Calculated properties

Compound; System; Theory; ⟨r(Sc–O_phenolic)⟩ [angstrom]; Average Sc–OH₂ bond length [angstrom]; Number of solute–outer water hydrogen bonds with the solute as donor; Number of H-bonds accepted by the solute from the outer waters
aqueous [Sc(C6H4O2)(H2O)4]⁺; "octahedral, singlet, ligand bound by 2 phenolic O; ligand, in any protonation state: catecholate"; B3LYP-D4/C-PCM with 12 explicit outer waters; 2.071; 2.161; 8; 5